Simulation summary

HfBr/HfSi(210) (Si termination, lattice parameters b < c < a) by rev-vdW-DF2 → shortest bond from adsorbate Hf to surface Si 2.50 Å, shortest bond from adsorbate Hf to surface Hf 3.08 Å, shortest bond from adsorbate Br to surface Hf 2.90 Å, Hf-Br bond length within the adsorbate 2.59 Å